First-principles data

According to vdW-DF2, Pb substituting for In (site 2 of 4) in In4GaAlSb6 (space group Pmm2) (1 in 8) has a density of states within about 0.4 eV of the Fermi level of 0.459 states/eV per atom.
According to r²SCAN, the (001) facet of BaNiSi (space group Cmce, No. 64) (15.0 Å thick film) has a surface energy of 1.2 J/m2.
According to r²SCAN, ScPdGa (space group P6̄2m, No. 189) has an energy of formation of -0.9 eV/atom.
At the rev-vdW-DF2 level, AgGaP2Se4S2 (space group C2) shows a volume of 23 Å³/atom.
At the r²SCAN+D3(BJ) level, Ge substituting for Al (site 2 of 2) in Al2B4N5As (space group R3) (1 in 8) (remark: doubtful: it includes the strain energy of another functional's geometry) shows a substitution energy of 5.3 eV.
At the HSE06 level, a neutral Ni vacancy in ZrPtNi4 (space group F-43m) (24-atom cell, from the pure elements) (remark: doubtful: it includes the strain energy of another functional's geometry) shows a defect formation energy of -0.8 eV.
In experiments on bulk V3Al (phase not stated), the band gap is 0 eV (a metal, no gap). At the SOGGA level, the (110) surface of V3Al (space group P4/mmm) (10.8 Å film) shows a calculated band gap of 0.0 eV.
According to PBEsol, a neutral Te vacancy (next to 4 Zn) in ordered BeZnS₀.₅Te₁.₅ (space group P4̄m2, No. 115) (32-atom supercell) (remark: doubtful: this method may have relaxed the cell to another structure than the given one) has a calculated widest gap near the Fermi level of 0.738 eV and a calculated gap between filled and empty levels of 0.738 eV.
At the r²SCAN level, a substitutional Tl impurity at the In site (next to 2 As and 2 Te) in AgIn₃As₂Te₂ (space group P4̄m2, No. 115) (substitution level 1/12) shows a lattice constant a of 4.448 Å, a lattice constant c of 12.71 Å, a mean distance from the doped site to its 4 nearest neighbours of 2.799 Å and a change in volume per atom of 0.575 %.
According to EAM (force field), the (11-20) surface of Pd2CuAl3 (space group P-3m1) (8.5 Å film) has a surface energy of 1.1 J/m2.
According to HSE03, the (110) facet of Zr₂Ag₃ (space group I4/mmm, No. 139) (4.7 Å thick film) has a density of states within about 0.2 eV of the Fermi level of 0.687 states/eV per atom.
At the r²SCAN level, ZrInSn (space group Cmcm, No. 63) shows a volume of 23 Å³/atom.